{"formula": "IrNiSi", "sg": "Pnma, No. 62", "case": "(210) surface", "xc": "the study of adsorption in HSE06+D4 (starting from r2SCAN's structures)", "adsorption energy ΔE_H calculated with HSE06+D4 [eV]": -0.83, "CO adsorption energy (HSE06+D4) [eV]": -2.427, "hydrogen adsorption energy minus CO adsorption energy from HSE06 with the D4 dispersion correction [eV]": 1.60}
{"formula": "Ga3IrCa", "sg": "Pm-3m, No. 221", "case": "(110) surface", "xc": "the study of adsorption in HSE06+D4 (starting from r2SCAN's structures)", "remark": "on one of two sides that nearly tie", "adsorption energy ΔE_H calculated with HSE06+D4 [eV]": -0.69, "E_ads(H) − E_ads(S) (HSE06+D4) [eV]": 1.62}
{"formula": "VFeO4-I", "case": "(01-1) surface, slab: large", "xc": "the study of adsorption in HSE06+D4 (starting from r2SCAN's structures)", "adsorption energy ΔE_H calculated with HSE06+D4 [eV]": -1.22}
{"formula": "InNbO4", "sg": "P2/c", "case": "(010) surface", "xc": "the study of adsorption in HSE06+D4 (starting from r2SCAN's structures)", "adsorption energy ΔE_H calculated with HSE06+D4 [eV]": 0.29}